DFT results

| crystal | space group | method | largest atomic moment [μB] | magnetisation [T] | lead of parallel spins over the best other order [meV per magnetic atom] |
|---|---|---|---|---|---|
| monoclinic Cu3Mg2OsO6 | #12 | r²SCAN+U | 1.39 | 0.00 | -21.9 |